PBEsol gives SnSi5 (11-20) (space group #156) (H-terminated 6.0 Å slab) a calculated smallest direct gap of 1.378 eV.

PBE+D3 gives a neutral Sn-on-Si antisite (site 4 of 4) in SnSi4C5 (space group R3m) (40-atom cell, from the pure elements) (remark: doubtful: it includes the strain energy of another functional's geometry) a formation energy of 3.05 eV.

r2SCAN predicts that L12 CeAl3 (111) (14.9-Å-thick slab) has a work function of 3.42 eV.

PBEsol gives TiO2 (001) (space group #62) (18.1-Å-thick slab) an electron affinity of 4.00 eV. In experiments on TiO2 (phase not stated), the electron affinity is 4.1 eV (from conduction band minimum versus vacuum).

PBEsol gives ordered ZnSe0.5Te0.5 (11-20) (space group #160) (6.2-Å-thick slab) a surface energy of 0.36 J/m².

HSE06 gives an isolated sheet of Bi4Sb2Se9 an ionization energy of 5.96 eV.

revPBE+D3 gives a film with its surfaces parallel to the (0001) planes of MgSnO3 (approximately 10 Å thick, with Zn on the outermost Mg sites) a calculated smallest direct gap of 2.560 eV.

HSE06@PBE gives RbKS3 (100) (space group #36) (11.0-Å-thick slab) a calculated band gap of 2.47 eV.

PBE+SOC predicts that a film with its surfaces parallel to the (110) planes of BeNi (approximately 11 Å thick, with Ti on the outermost Be sites) has a density of states within about 0.2 eV of the Fermi level of 0.716 states/eV per atom.

PBE gives Fe2Ni3 (001) (space group #71) (19.0-Å-thick slab) a work function of 4.43 eV.

PBE gives the (11-20) surface of InGaPAs (space group R3m) (4.1 Å film) a mean distance to the nearest neighbour of 2.441 Å, a distance between the film's outermost nuclei of 2.932 Å and a shortest distance between two atoms of 2.311 Å.

PBE predicts that CoAg3 (space group #221) (remark: not the ground state) has a magnetic moment of 0.43 μB per atom.

PBEsol gives a neutral niobium-on-vanadium antisite defect in VNbC2 (space group #187) (supercell size: 36 atoms, reference: pure elements) a formation energy of -0.07 eV.

MACE-MPA-0+D3(BJ) (machine-learned potential) predicts that HfSnSe2S2 (space group #8) has a formation energy of -1.00 eV per atom.

PBEsol predicts that TaSiC2 (10-10) (space group #186) (13.9-Å-thick slab) has a mean distance to the nearest neighbour of 1.925 Å, a distance between the film's outermost nuclei of 12.85 Å and a shortest distance between two atoms of 1.836 Å.

PBE gives a neutral vacancy on the oxygen sublattice (site 1 of 2) in IrO2 (space group #65) (+1% biaxial strain in the (110) plane, 24-atom supercell) a density of states within about 0.4 eV of the Fermi level of 0.502 states/eV per atom.

PBEsol gives Sc2OSeTe (11-20) (space group #160) (5.5-Å-thick slab) a surface energy of 0.63 J/m².

WC predicts that L12 Ni3Pd (111) (4.2-Å-thick slab) has a density of states within about 0.2 eV of the Fermi level of 1.927 states/eV per atom, a spin polarisation near the Fermi level of -80.59 % and a largest spin moment on one atom of 0.761 μB.

PBEsol predicts that the (11-20) surface of CoPtCu (space group P3m1) (6.6 Å film) has a surface energy of 2.19 J/m².

rev-vdW-DF2 gives an isolated sheet of MnSnCl6 (space group #146) (1L) a largest spin moment on one atom of 4.400 μB.

PBE gives the (010) surface of NiCuAl2 (space group Cm) (5.8 Å film) a work function of 4.15 eV.

HSE06@PBE predicts that a sheet of Hf2ZrS6 (space group C2/m) (1 layer) has an ionization energy of 6.90 eV.

PBEsol gives Ni2PAs (space group P-6m2) a lowest optical phonon at the zone centre (negative if imaginary) of 111.3 cm⁻¹.

PBE+D3(BJ) predicts that a sheet of MoReS4 (space group C2/m) (1 layer) has a work function of 4.47 eV.

rVV10 gives Nb2Mo2Se3S3 (space group #6) a density of states within about 0.4 eV of the Fermi level of 0.415 states/eV per atom.

PBE predicts that GeCSi6 (space group R3) has a volume of 16.4 Å³ per atom.

HSE06@PBE predicts that a neutral O vacancy (site 3 of 4) in Mg2ZnO3 (space group P-3m1) (48-atom cell) has a calculated widest gap near the Fermi level of 2.008 eV and a calculated gap between filled and empty levels of 1.341 eV.

r2SCAN gives TaSi3C4 (11-20) (space group #156) (7.9-Å-thick slab) a density of states within about 0.2 eV of the Fermi level of 0.160 states/eV per atom.

rev-vdW-DF2 gives an isolated sheet of Pb2SnGeS4 (space group #6) (2L) a cleavage energy of 0.78 J/m².

AM05 gives K8TiPbO8 (space group #1) a volume of 20.0 Å³ per atom.

GFN1-xTB (tight binding) predicts that Ge7Si5 (space group #146) has a shear modulus (Hill average) of 37.27 GPa, a Young's modulus (Hill average) of 95.85 GPa, an elastic constant C11 of 132.0 GPa and an elastic constant C12 of 50.82 GPa.

PBEsol predicts that VWN2 (space group #187) has a density of states within about 0.4 eV of the Fermi level of 0.348 states/eV per atom.